## ScTi9N9 (space group P-1)
PBEsol+DMFT at 600 K results
magnetic ions' share of the states at the poorer edge of the gap by DMFT, taken as 0 if there is no gap or a wide band sets it: 0.00 %

## (10-11)-oriented CoRu3 surface (space group P-6m2)
r2SCAN meta-GGA results
surface energy: 2.9 J/m2

## Cs5AgO2Te (space group P4/mmm), (101) surface
r2SCAN meta-GGA results
surface energy: 0.2 J/m2

## cryolite-type Na3ScCl6
r2SCAN meta-GGA results
net magnetic moment: 0.0 μB/atom

## Li2CeN2 (space group P-3m1)
the RPA on formation and cohesion (on r2SCAN's orbitals) results
formation energy by the RPA: -1.061 eV per atom

## Nb4O5 (space group P42/nmc)
r2SCAN meta-GGA results
formation energy: -2.4 eV/atom

## perovskite YRuO3
r2SCAN meta-GGA results
density: 6.91 g/cm³
energy above competing phases: 76 meV/atom
cohesive energy: 6.23 eV/atom

## SrMg2As2 (space group P-3m1)
r2SCAN meta-GGA results
net magnetic moment: 0.0 μB/atom

## (110)-oriented Al2GeTe surface (space group I-42d)
r2SCAN meta-GGA results
surface energy: 0.7 J/m2

## MoSi2-type OsAl2
HSEsol results
net magnetic moment: 0.0 μB/atom

## Ba3MoN4 (space group Pbca)
B3LYP results
formation energy: -1.0 eV/atom

## (311)-oriented La3SnSi surface (space group Cmmm)
r2SCAN meta-GGA results
surface energy: 0.9 J/m2

## Ba3Cr2MoO9 (space group P63/mmc)
r2SCAN meta-GGA results
net magnetic moment: 0.0 μB/atom

## KMgBi (space group P4/nmm)
DD-r2SCANH with spin-orbit coupling results
excess of the least direct gap over the band gap by DD-r2SCANH: 0.00 eV

## La3GaO6 (space group Cmc21)
HSE06 hybrid DFT results
theoretical band gap: 5.5 eV

## stannite Cu2MgSnS4
r2SCAN meta-GGA results
net magnetic moment: 0.0 μB/atom